Computed values

1. NaAu3HfTe4 [P-43m], +2.4% biaxial strain in the (001) plane: TASK calculated band-gap energy 1.07 eV
2. LiMgFeO3 [Imm2], +0.75% uniaxial strain parallel to [001]: GGA-PBEsol (remark: doubtful: it relaxed to a cell whose proportions differ from the given one's by over 8%) magnetic moment 0.00 Bohr magnetons per atom
3. LaPtGe2Si [I4mm]: HSE lowest ω_opt(Γ) (< 0 if imaginary) 90.57 1/cm
4. Co5Ni4 [I4/mmm]: PET-OMat-S (machine-learned potential) (remark: without LO-TO splitting) ω_max(Γ) 265 1/cm
5. Pd3Pt2Ni3 [R3m], non-spin-polarized: DFT-LDA calculated band-gap energy 0.00 eV
6. Cu2ZnSnO4 [P-1], ordered C2/m structure: HSE mean atomic volume 12.6 Å^3/atom
7. PtZnC4N4 [P42/mcm], at 3 GPa: r2SCAN0 calculated lowest direct bandgap 6.098 eV
8. Pb2SnS3 [Immm], initially of Imm2 symmetry: r²SCAN ΘD (elastic) 246.0 K
9. CuNiSn [P-62m], fixed PdNiSn cell: AM05 density of electronic states g(E) within roughly 0.2 eV on either side of the Fermi level 0.569 states/eV per atom
10. LiCa5Cd5Sn [Imm2]: r²SCAN density 4.666 g/cm^3, avg. NN distance rNN 3.129 Å, unit-cell parameter a 5.273 Å, b 15.80 Å, c-axis lattice parameter 7.587 Å, mean first-shell distance ⟨R⟩ for the Cd site 3.346 Å
11. Ca2FeO3Br [P4/nmm]: DFT-LDA (remark: not the ground state; doubtful: it includes the strain energy of another functional's geometry) formation energy -2.49 eV atom⁻¹
12. AuSnSb [F-43m]: DFT-LDA formation energy -0.07 eV atom⁻¹
13. RuCu3Al4 [P4/mmm]: MACE-MPA-0 (machine-learned potential) (remark: without LO-TO splitting) ω_max(Γ) 347 1/cm
14. Mg2Ni8ZnAu [P-4m2]: r²SCAN density of electronic states g(E) within roughly 0.4 eV on either side of the Fermi level 0.912 states/eV per atom
15. YPt2Ge2 [P4/nmm], at 3 GPa: GGA-PBEsol mean atomic volume 17.7 Å^3/atom
16. CdCN2 [I-42d]: GGA-PBEsol lowest ω_opt(Γ) (< 0 if imaginary) 28.66 1/cm, ε∞ (isotropic average) 3.479, n_avg (long-wavelength limit, mean over directions) 1.865, birefringence (ne − no) 0.413